According to PBE+D3(BJ), WMo2VSO7 (Cm) has a formation energy of -1.8 eV per atom.